Simulation summary

YPuNBr3 [C2/m] by r2SCAN+rVV10 → number of 4d electrons per yttrium atom in filled states 1.5, mean energy of the filled yttrium 4d states measured from the valence band edge -3.72 eV, number of 6d electrons per plutonium atom in filled states 1.5, mean energy of the filled plutonium 6d states measured from the valence band edge -3.74 eV, number of 5f electrons per plutonium atom in filled states 5.2, mean energy of the filled plutonium 5f states measured from the valence band edge -0.82 eV